Simulation summary

* CaFe3Ti4O12 (space group #204): r2SCAN+U E_f -2.78 eV atom⁻¹
* KTlBr4 (space group Pnna): a calculation of effective masses (r2SCAN on HSE06's structure, without spin-orbit coupling) magnitude of the exchange splitting of the conduction band edge 0.00 eV, CB to CB+1 separation ΔE at the CBM k-point 0.19 eV, smallest separation ΔE_min to the next band for near-edge hole states 0.00 eV, smallest principal effective mass of holes 4.65 m_0, largest principal effective mass of holes 16.05 m_0, magnitude of the exchange splitting of the valence band edge 0.00 eV
* maslovite (BiPtTe): G0W0@r2SCAN G0W0 electron lifetime at 2 eV 8.8 fs, G0W0 electron inelastic scattering length at 2 eV 3.24 nm, G0W0 electron inelastic scattering length at 5 eV 1.3 nm, quasihole lifetime at 2 eV from one-shot GW 10.9 fs, hole λ_inel (2 eV, G₀W₀) 2.9 nm
* ScInS3 (space group I41/amd): HSE06 E_f -1.39 eV atom⁻¹